First-principles data

With r2SCAN+rVV10, we obtain for a C atom (bonded to 3 H and O; one of 3 alike) of intact adsorbed Si(nPr)(OMe)3 on Ru(0001) surface with a 1/4 ML p(2×2) oxygen adlayer in hcp hollow sites (0.57 nm⁻² coverage) an internuclear distance of the carbon-hydrogen bond of 1.09 Å, an internuclear distance of the carbon-oxygen bond of 1.46 Å and a vertical distance above the highest heavy atom of the adsorbate-free surface of 1.9 Å.

With r2SCAN+rVV10, we obtain for a C atom (in C2H7GaN; bonded to 3 H and C) of the adsorbed product of the step O-GaEt2* + NH3 → O-GaEt(NH2)* + C2H6 (earlier: GaEt3 binds at O-H and loses Et as C2H6) on α-cristobalite SiO$_2$ (101) with silanol number α$_{OH}$ = 4.9 nm⁻² (single silanols) (0.61 nm⁻² coverage) (remark: the product may have lower forms) an internuclear distance of the carbon-hydrogen bond of 1.09 Å, a bond distance R(C–C) of 1.53 Å and a vertical distance above the highest heavy atom of the adsorbate-free surface of 1.8 Å.

Calculations on a C atom (in CH3Cl2Si; bonded to 3 H and Si) of reacted SiMeCl3 (split into CH3Cl2Si (on O) and Cl (on Hf)) on amorphous HfO2 with 6.7 OH per nm² (coverage 0.84 per nm²) with r2SCAN+rVV10 (remark: one small patch, and a learned potential made the glass; other products may be lower) yield an internuclear distance of the carbon-hydrogen bond of 1.09 Å, an internuclear distance of the carbon-silicon bond of 1.83 Å and a vertical distance above the highest heavy atom of the adsorbate-free surface of -0.1 Å.